Calculations on Cd(Au) (next to 4 Al, 1 Au and 5 Mn) in Mn2Au3Al (space group P4mm, no. 99) (1 in 12) with PET-OMat-S (machine-learned potential) yield a substitution energy of 1.02 eV.
With HSE, we obtain for S(O) (next to 1 Bi) in KBa2BiO5 (space group Immm, no. 71) (1 in 20) a theoretical widest gap near the Fermi level of 2.765 eV and a theoretical gap between filled and empty levels of 2.765 eV.
Calculations on UCo3 (space group C2/m) with r²SCAN yield a density of states within about 0.4 eV of the Fermi level of 1.446 states/eV per atom.
Calculations on MgZr (space group P4/nmm, no. 129) with rev-vdW-DF2 (remark: doubtful: it includes the strain energy of another functional's geometry) yield a formation energy of -0.02 eV per atom.
Calculations on Zn8N4HF3 (space group C222) with DFT-LDA (remark: doubtful: it includes the strain energy of another functional's geometry) yield an energy of mixing from Zn2NF and Zn2NH in the I41/amd structure of -6.091 meV/atom.
With r²SCAN, we obtain for the (001) surface of CrPd5Au6 (space group Immm) (6.0 Å film) (remark: not the ground state) a work function of 5.20 eV.
With HSE, we obtain for V(Mg)[0] in Mg2Au4CuSn (space group R-3m, no. 166) (32-atom cell) a density of states within about 0.4 eV of the Fermi level of 0.251 states/eV per atom.
With GGA-PBEsol, we obtain for Ti(Ca) in davemaoite (CaSiO3) (space group Pm-3m, no. 221) (1 in 8) a substitution energy of 4.47 eV.
With GGA-PBEsol, we obtain for V(Cs)[0] (next to 7 Au) in Cs4Au3Ag (space group Pmm2, no. 25) (32-atom cell, from the pure elements) a formation energy of 1.56 eV.
With HSE, we obtain for V(Cu)[0] in Cu3AsS4 (space group P-43m, no. 215) (32-atom cell) a density of states within about 0.4 eV of the Fermi level of 0.274 states/eV per atom.
Calculations on Ir substituting for Ti in ilmenite-type ZnTiO3 (space group R-3) (1 in 8) with AM05 (remark: doubtful: it includes the strain energy of another functional's geometry) yield a substitution energy of 8.02 eV.
Calculations on Li(Pt) (site 2 of 2) in Ni3Ti-type TiPt3 (1 in 24) with HSE yield a substitution energy of 0.38 eV.
Calculations on the (100) surface of BaCuGa3 (space group I4mm) (8.8 Å film) with PET-OMat-S (machine-learned potential) yield a surface energy of 0.64 J/m².
With r²SCAN, we obtain for TiMoAlN (space group P-3m1, no. 164) a lattice constant a of 2.915 Å and a lattice constant c of 13.96 Å.
Calculations on Cr3CN (space group Cmcm, no. 63) with BEEF-vdW yield a volume of 8.9 Å³ per atom.
With MACE-MPA-0 (machine-learned potential), we obtain for Np4AsP3 (space group Im-3m) an elastic Debye temperature of 179.3 K.
With GGA-PBEsol, we obtain for a neutral Ag vacancy (site 3 of 6) in Ag15In4Bi (space group P4/mmm) (40-atom cell) a density of states within about 0.4 eV of the Fermi level of 0.312 states/eV per atom.
With optB88-vdW, we obtain for MoGaO4 (110) (space group I41md, no. 109) (6.9 Å film) (remark: doubtful) a work function of 5.27 eV.
With GGA-PBEsol, we obtain for the (010) surface of CsSnFBr2 (space group P21/m) (6.6 Å film) (remark: doubtful: the cells may differ in a second way, such as a distortion that only some of them made, so their differences needn't come from the stated change) a theoretical smallest direct gap of 3.204 eV.
With PET-OMAD-S (machine-learned potential), we obtain for Be2Cu4SiGeSe8 (space group Imm2, no. 44) a volume of 19.7 Å³ per atom.
With SOGGA, we obtain for MgSc2Au4In (11-20) (space group R-3m, no. 166) (11.7 Å film) a work function of 4.01 eV.
With GGA-PBEsol, we obtain for K2PbSnAs2 (space group P3m1, no. 156) a lowest optical phonon at the zone centre (negative if imaginary) of 32.18 cm⁻¹.
Calculations on Rh8Al (110) (space group I4/mmm, no. 139) (17.0 Å film) with r2SCAN+D3(BJ) yield a work function of 4.95 eV.
With PET-OMat-S (machine-learned potential), we obtain for Cs2TcBr6 (space group Fm-3m) a formation energy of -1.27 eV per atom.